According to PBEsol, YScLu4Ta2O14 (C2/m) (remark: doubtful: the cell and its end members may not have kept one structure) has an enthalpy of mixing ΔH_mix from the Cmcm end members YLu2TaO7 and ScLu2TaO7 of -3.263 meV/atom.